Crystal & Case & Method & Remark & Core-level Hf 4f7/2 binding energy (from the vacuum level of the adsorbate-free surface, calibrated to one measured line) [eV] \\
\hline
bare m-HfO₂(001) surface & surface Hf atom (bonded to 4 O, and to S of the adsorbate; 0.8 Å below the adsorbate-free surface's top heavy atom) beside reacted H2S (split into SH (on Hf) and H (on O)), coverage 0.95 per nm² & PBEsol ΔSCF on r2SCAN+rVV10 geometries & its lab check passed, but had no case like this; the surface is metastable, as it has a lower form; its calibration, in a metal, may not carry over; other products may be lower; less sure for a transition metal in a compound & 21.58 \\